DFT results

Hf_Al at the 180° domain wall parallel to (112̄0) in hexagonal wurtzite AlN (the armchair inversion boundary, charge +1, one defect per 107 Å² of wall) was studied in r²SCAN+rVV10, where its shortest bond of Hf (at its best place at the wall) equals 2.00 Å, its Bader charge of Hf (at its best place at the wall) equals 2.35 e, its shortest bond of Hf (in its preferred domain) equals 2.02 Å and its Bader charge of Hf (in its preferred domain) equals 2.34 e.
Within r²SCAN+rVV10, the Mg_Al–Hf_Al defect pair at the (213̄0) 180° domain wall in wurtzite AlN (an IDB* with a kink every 2½ cells, whose step moves those kinks, charge 0, defect at (0.333, 0.667, 0) and (-0.667, -0.333, 0) of the non-polar parent's cell, one defect per 82 Å² of wall) is found to have a shortest bond of Hf (in its preferred domain) of 1.97 Å and a Bader charge of Hf (in its preferred domain) of 2.32 e.
Within r²SCAN+rVV10, Mg in place of Ga paired with Hf in place of Ga at the 180° domain wall on (10-10) in wurtzite GaN (the zigzag inversion boundary IDB*, charge 0, defect at (0.333, 0.667, 0) and (-0.667, -0.333, 0) of the non-polar parent's cell, one defect per 99 Å² of wall) is found to have a shortest bond of Hf (in its preferred domain) of 1.99 Å and a Bader charge of Hf (in its preferred domain) of 2.33 e.